Calculated properties

Crystal & Symmetry & System & Theory & Result \\
\hline
Ca1 S2 Sc1 & P4/mmm & lattice fixed to that of CaYS2 & r2SCAN & ⟨d_NN⟩ 2.792 Å; ⟨d_NN⟩ (Sc site, 6-fold coordination) 2.793 Å \\
Ga1 Sb1 Zr6 & Pm-3 & lattice fixed to that of Ta6GaSb & r2SCAN & ⟨d_NN⟩ 2.621 Å; ⟨d_NN⟩ (Zr site, 14-fold coordination) 3.036 Å \\
Ca1 Cl3 P1 Zn2 & Pm & lattice fixed to that of CaZn2PBr3 & r2SCAN & ⟨d_NN⟩ 2.412 Å; average Cl-site bond length (first coordination sphere) 2.603 Å \\
Al2 Cu1 Ta1 & P4/mmm & lattice fixed to that of TaCuGa2 & r2SCAN & ⟨d_NN⟩ 2.726 Å; ⟨d_NN⟩ (Al site, 12-fold coordination) 2.743 Å \\
Ba2 Cu3 P1 & Pmm2 & lattice fixed to that of Ba2Pd3P & r2SCAN & ⟨d_NN⟩ 2.753 Å; average Cu-site bond length (first coordination sphere) 2.519 Å \\
ordered Hg0.75Cd0.25Se0.5Te0.5 & Pmm2 & lattice fixed to that of Hg3ZnSe2Te2 & PBEsol & ⟨d_NN⟩ 2.651 Å; ⟨d_NN⟩ (Cd site, 4-fold coordination) 2.676 Å \\
Ca1 O6 V2 & C2/m & under uniaxial strain of +1% in the [001] direction, other dimensions fixed & r2SCAN & ⟨d_NN⟩ 1.776 Å; minimum first-shell coordination distance d_min of O 1.622 Å; maximum first-shell bond length around oxygen 1.992 Å \\
ZnNbPt2 & P4/mmm & on the lattice of MgNbPt2 & r2SCAN & ⟨d_NN⟩ 2.764 Å; ⟨d_NN⟩ (Zn site, 12-fold coordination) 2.784 Å \\